BaNiAl4 in Pmma by r²SCAN -> crystallographic density D_x 4.06 g/cm3, ΔE vs. competing phases 23 meV atom⁻¹, atomization energy per atom 3.92 eV/atom, DOS at the Fermi level 0.30 per eV per atom
Zr3GeO8 in P-43m by r²SCAN -> crystallographic density D_x 6.06 g/cm3, ΔE vs. competing phases -3 meV atom⁻¹, atomization energy per atom 6.91 eV/atom
BiClO2Sr in Cmcm by r²SCAN+rVV10 -> crystallographic density D_x 6.18 g/cm3, ΔE vs. competing phases -56 meV atom⁻¹, atomization energy per atom 4.60 eV/atom
Ba2InNbO6 in Fm-3m by r²SCAN -> crystallographic density D_x 6.70 g/cm3, ΔE vs. competing phases -61 meV atom⁻¹, atomization energy per atom 5.90 eV/atom